compound, space group, system, functional, remark, result
CoCl* + H* → Co* + HCl* on an Si-terminated CoSi₂(111) slab, -, -, RPBE//rev-vdW-DF2, -, E_act vs. separately adsorbed reactants 1.25 eV
substitutional O on one Si site 4.1 Å below the Si-terminated NbSi₂(101̄2) surface, -, O moves off-site on relaxation, rev-vdW-DF2, this method missed its lab check on pure metals, ΔE for host + H₂O(g) → host with O replacing one Si + H₂(g) + Si(s) 2.59 eV
"HfO₂ in its polar orthorhombic Pca2₁ form with Ce replacing 12.5% of the cations, the dopants placed on neighbouring sites", -, "stress-free Hf₂₈Ce₄O₆₄ supercell, lowest-barrier unconstrained polarization reversal pathway found in 32 f.u.", LDA, not checked against measurements; its saddle is one of uniform reversal, "transition-state energy for polarization switching, relative to the initial polar state 45.0 meV per formula unit"
beta-Ga₂O₃, C2/m, "As_Ga, Ga(oct) site, charge state 0, [defect] = 1 × 10²⁰ cm⁻³, directional average", r2SCAN + T-matrix and Boltzmann transport, this method missed its lab check, κ_lat at 300 K with the defects modeled as pure mass disorder 18.7 W/(m K); lattice thermal conductivity at 300 K with defect scattering from force-constant changes only 16.7 W/(m K)
monolayer WS₂ with an adsorbed Ta_5 cluster, -, "lowest-energy geometry found, no chemical reaction with the support", rev-vdW-DF2, the same calculation in r2SCAN+rVV10 missed its lab check; a much lower form may have been missed; rests on an intact structure that is metastable against reacting with the surface, dissociation energy into adsorbed 3-atom and 2-atom clusters 5.45 eV
electron-induced heterolytic cleavage of gas-phase CuF into the Cu cation and the F anion, -, -, CCSD(T)//ωB97X-D3(BJ), not checked against measurements, thermochemical onset at 0 K 8.65 eV
6-cation-layer unsupported (001) slab of anatase TiO₂ (space group I41/amd), -, zero adsorbate coverage, one-shot HSE06 on r2SCAN+rVV10 orbitals and geometries, not checked against measurements; the k-mesh can miss a band edge, mean ionization potential (IP) of the top and bottom surfaces 7.50 eV
CH₂NH₂* dissociation to CH₂NH* + H* at the (110) surface of tungsten, -, -, harmonic transition-state theory on r2SCAN+rVV10//rev-vdW-DF2, the same calculation in rev-vdW-DF2 missed its lab check on barriers, "decadic logarithm of the forward rate coefficient in s⁻¹ at 200 °C 4.6; decadic logarithm of the forward rate coefficient in s⁻¹ at 300 °C 6.1; decadic logarithm of the forward rate coefficient in s⁻¹ at 400 °C 7.1; lg(k_rev/s⁻¹) at 300 °C, site-normalised, unit coverages -4.6"